HSE06 ΔSCF on r2SCAN+rVV10 geometries run on HfO2(-111) (monoclinic, hydroxylated, 2.3 terminal OH nm⁻² + 2.3 bridging OH nm⁻²), Hf atom (in Cl3Hf; bonded to 3 Cl, and to 3 O of the surface) of reacted HfCl4 (split into Cl3Hf (on Hf and O) and Cl (on Hf)), areal coverage of 0.76 per square nanometer (remark: not checked against measurements; other products may be lower; less sure for a transition metal in a compound) finished: core-level Hf 4f7/2 binding-energy shift (relative to Hf bonded to 4 Cl in gaseous HfCl4) = -2.35 eV